crystal, space group, case, functional, remark, result
Ti2N, P42/mnm, "Ru migration by the vacancy mechanism, on Ti's site, paired with a vacancy of Ti", r²SCAN, not checked against measurements, binding energy of the solute–vacancy pair (positive values mean binding) 0.48 eV
splitting of chemisorbed Al(CH3)2ClF into adsorbed Al(CH3)2F and a chlorine adatom on Al-terminated Al3Ta(110), -, -, optB88-vdW//rev-vdW-DF2, the same calculation in rev-vdW-DF2 missed its lab check, activation energy from the adsorbed reactant 0.67 eV
α-quartz silicon(IV) oxide, -, "copper–nitrogen defect pair (Cu_{i}–N_{O}), charge 0, atom: Si with 3 O at 1.63 to 1.64 Å and 1 N at 1.66 Å, 1.7 Å from the defect", r2SCAN ΔSCF, such values missed their lab check; the frozen core may make Si's shifts 10 to 20% too large, Si 2p core-electron binding energy shift (ΔCEBE) relative to the pristine lattice -1.05 eV; Si 2p initial-state CLS vs. defect-free bulk -0.78 eV; final-state term of the Si 2p CLS (referenced to the defect-free bulk) -0.27 eV
beta-gallia, -, "missing oxygen atom (VO), 3-coordinate O site, mean O–Ga bond length 1.91 Å, spin-only moments 0 μB (charge +2) and 1 μB (charge +1), charge +2 in a higher-lying local minimum", HISS, one charge is never the lowest (negative U); from an extrapolated curve; such values missed their lab check, structural relaxation energy of the q = +1 state from the atomic positions of the q = +2 state 2.08 eV
pristine W(110), -, "TiCl4 adsorbed, surface cell area 1.13 nm²", transition-state theory on rev-vdW-DF2//r2SCAN+rVV10, this method missed its lab check on desorption, Arrhenius activation energy of molecular desorption at 250 °C 3.29 eV; log10 of the rate coefficient for molecular desorption in s⁻¹ at 150 °C -21.8; log10 of the rate coefficient for molecular desorption in s⁻¹ at 250 °C -14.3; log10 of the rate coefficient for molecular desorption in s⁻¹ at 350 °C -9.3; log10 of the rate coefficient for molecular desorption in s⁻¹ at 450 °C -5.6
amorphous phase of In-Ga-Zn-O with 3:2:1 cation stoichiometry, -, "Zn atom (bonded to 4 O at 1.89 to 2.02 Å), defect-free, melt-quenched sample 2", r²SCAN, "such values missed their lab check; a learned potential made the glass; the sign means little, as η is near 1", zinc-67 quadrupolar coupling C_Q 17.8 MHz; asymmetry parameter η of the electric field gradient tensor 0.90
a Si dangling bond (backed by three C) near the interface of Al2O3 on 4H-SiC(0001), -, "0.9 Å into the 4H-SiC from interface 1, the Si face, (0001), of 4H-SiC against Al2O3", HSE06, one site in one model; this method failed its lab check, "ε(+1/0) − E_VBM, 4H-SiC 1.65 eV; ε(0/-1) − E_VBM, 4H-SiC 2.55 eV"
gas-phase dissociation Si(OMe)3(OiPr) → Si(OMe)3 + OiPr, -, -, PBE0-D3(BJ)//ωB97X-D3(BJ), not checked against measurements, 0 K bond dissociation energy 5.12 eV
"t-ZrO2 (101) slab in vacuum (P42/nmc, 5 cation layers)", -, "both surfaces with 2 × (2 F in place of one O) per 45 Å² cell each, indexed to a 3.6 Å × 3.6 Å × 5.2 Å cell", PBEsol on r2SCAN+rVV10 geometries, not checked against measurements, "E_surf (mean of both faces, relative to the crystal and free HF and H2O at 0 K) -0.2 J/m²; energy measured from bulk monoclinic (P21/c) and reservoirs of free HF and H2O at 0 K 13.2 meV per cation; energy of the parent bulk crystal relative to the bulk monoclinic (P21/c) phase 78.7 meV per cation; ΔE per O → 2 F exchange vs. the bare slab (HF in, H2O out, negative if favorable) -2.018 eV; absolute difference in E_vac between the top and bottom surfaces 0.00 eV"
interstitial O in amorphous InGaZnO4 (cooled at 3 K/ps), -, "mean over 3 sites with 1 In + 2 Ga around the defect's anion, Fermi level at the conduction band minimum, against ½O2", HSE06, "a learned potential made the glass; not checked against measurements, and a related check on crystals missed", E^f (q = -2) -1.09 eV
amorphous phase of In-Ga-Zn-O with 10:1:1 cation stoichiometry, -, "In atom (bonded to 5 O at 2.07 to 2.29 Å), defect-free, melt-quenched sample 4", HSE06 on r2SCAN geometries, "such values missed their lab check, which had only other elements; a learned potential made the glass", ¹¹⁵In quadrupole coupling C_Q (eQV_zz/h) -290 MHz
fivefold-coordinated site on ScF3(100), -, "reaction Sc(CH3)2* + F* + Al(CH3)3(g) → Sc(CH3)3* + AlF(CH3)2(g) at a top Sc atom (originally bonded to 5 F), 1.62 nm² supercell", rev-vdW-DF2//r2SCAN+rVV10, not checked against measurements, reaction energy of the ligand uptake step 0.67 eV